* beta-Ga2O3, Ge substitutional on Ga complexed with an O interstitial, charge 0, spin 1/2, on the Ga site with 4 O at a mean 1.84 Å, about C1 symmetry, nucleus: O with 3 Ga at 1.86 to 1.95 Å and 1 O at 2.00 Å, 2.0 Å from the atom with the most spin: HSE06 hybrid DFT (remark: this charge is never the stable one) ¹⁷O HFC principal value A_ii (lowest in magnitude) -28.2 MHz, principal component of A(¹⁷O) with the second-largest magnitude -28.5 MHz, largest-magnitude principal value of the ¹⁷O hyperfine tensor -197 MHz, core-polarisation term of the isotropic ¹⁷O HFCC 48.1 MHz
* gaseous Sc(NMe2)3, name: tris(dimethylamido)scandium: PBE0-D3(BJ)//ωB97X-D3(BJ) (remark: not checked against measurements) vertical ionization energy 7.01 eV, adiabatic ionisation energy 6.88 eV, adiabatic electron affinity EA_ad 0.34 eV, VDE of the anion 0.56 eV